Calculated properties

[r²SCAN] ScNiSn2 (Cmcm, No. 63): Sc 3d projected DOS at the Fermi level (states/eV per Sc atom) = 0.83, Ni 3d projected DOS at the Fermi level (states/eV per Ni atom) = 0.35, Sn 5s projected DOS at the Fermi level (states/eV per Sn atom) = 0.017, Sn 5p projected DOS at the Fermi level (states/eV per Sn atom) = 0.18